Simulation summary

Task: estimate the PW91 result for C1 N1 Ti2 in P4/mmm (biaxially strained by +3% in the (001) plane).
Answer: total density of states (TDOS) at EF 0.335 states/eV per atom and average vF 5.801 10⁵ m/s